At the r²SCAN level, Sr3Si4 (#136) shows an electron mass (in the ab plane) of 0.65 m_e and an electron mass (along c) of 1.0 m_e.
At the r2SCAN+rVV10 level, CsLaMnTe3 (Cmcm) shows an electron mass (along c) of 1.9 m_e, an electron mass (along a) of 2.5 m_e and an electron mass (along b) of 12 m_e.
According to r²SCAN, Ag2AuAsS4 (I-4) has an electron mass (in the ab plane) of 0.083 m_e and an electron mass (along c) of 0.12 m_e.
According to r2SCAN+U+rVV10, Tl2TiCl5 (#47) has an electron mass (along a) of 4.6 m_e, an electron mass (along c) of 28 m_e and an electron mass (along b) of 37 m_e.
At the r2SCAN+rVV10 level, C18H26Mo4N6O14 (#2) shows an electron mass (along a) of 1.2 m_e.
According to r2SCAN+U, CoScO3 (Pnma) has an electron mass (along a) of 1.4 m_e, an electron mass (along c) of 1.4 m_e and an electron mass (along b) of 4.2 m_e.
At the r2SCAN+U+rVV10 level, RbVSbI6 (#149) shows an electron mass (in the ab plane) of 1.5 m_e and an electron mass (along c) of 1.0 m_e.
At the r2SCAN+U level, Sr3Ca5Mn5Ti3O24 (P1) shows an electron mass (along [01−1]) of 0.35 m_e and an electron mass (along [011]) of 0.40 m_e.
At the r2SCAN+rVV10 level, Cs4V2Se7 (#12) shows an electron mass (at 23° from the normal to the ab plane) of 0.98 m_e, an electron mass (along b) of 3.1 m_e and an electron mass (at 6° from [10−1]) of 4.4 m_e.
At the r2SCAN+U level, TiV15O24 (#1) shows an electron mass (at 20° from a) of 5.0 m_e and an electron mass (at 8° from [1−10]) of 11 m_e.
According to r2SCAN+U, orthorhombic LuFeO3 has an electron mass (along a) of 2.4 m_e, an electron mass (along c) of 5.1 m_e and an electron mass (along b) of 7.3 m_e.
At the r2SCAN+rVV10 level, C17H16N2S3 (#2) shows an electron mass (at 23° from b) of 2.4 m_e, an electron mass (at 10° from [10−1]) of 4.0 m_e and an electron mass (at 13° from [1−11]) of 5.2 m_e.
According to r²SCAN, NaBa4B10O18BrF2 (#14) has an electron mass (at 12° from a) of 0.71 m_e, an electron mass (along b) of 0.89 m_e and an electron mass (at 12° from the normal to the ab plane) of 0.95 m_e.
According to r2SCAN+rVV10, La3AuSiSe7 (#173) has an electron mass (in the ab plane) of 0.98 m_e and an electron mass (along c) of 0.78 m_e.
At the r2SCAN+rVV10 level, CuSnH2F8 (#2) shows an electron mass (at 20° from [1−1−1]) of 11 m_e and an electron mass (at 14° from [101]) of 15 m_e.
According to r²SCAN, Rb3La2YO6 (C2/m) has an electron mass (at 8° from [101]) of 0.63 m_e, an electron mass (along b) of 0.69 m_e and an electron mass (at 13° from [10−1]) of 0.74 m_e.
According to r²SCAN, RuOsSb4 (P2/m) has an electron mass (at 7° from the normal to the bc plane) of 0.51 m_e, an electron mass (along b) of 0.66 m_e and an electron mass (at 7° from c) of 1.7 m_e.
At the r2SCAN+U level, weberite-type Ag2MgCrF7 (#74) shows an electron mass (along c) of 0.61 m_e, an electron mass (along b) of 0.64 m_e and an electron mass (along a) of 0.66 m_e.
At the r2SCAN+rVV10 level, K2HfSb2O6 (#164) shows an electron mass (in the ab plane) of 0.80 m_e and an electron mass (along c) of 0.86 m_e.
According to r²SCAN, Na2YMoO4(PO4) (Ibca) has an electron mass (along a) of 2.6 m_e, an electron mass (along c) of 4.2 m_e and an electron mass (along b) of 46 m_e.
According to r²SCAN, Tl2RuBr2F4 (#2) has an electron mass (along [101]) of 4.6 m_e.
According to r2SCAN+rVV10, KDyMgBr6 (P-31c) has an electron mass (in the ab plane) of 1.7 m_e and an electron mass (along c) of 6.5 m_e.
At the r²SCAN level, T1-phase NaNbO3 (Cmcm) shows an electron mass (along c) of 0.34 m_e, an electron mass (along b) of 0.35 m_e and an electron mass (along a) of 6.0 m_e.
According to r2SCAN+rVV10, Rb2CdBr2Cl2 (#139) has an electron mass (in the ab plane) of 0.41 m_e and an electron mass (along c) of 0.68 m_e.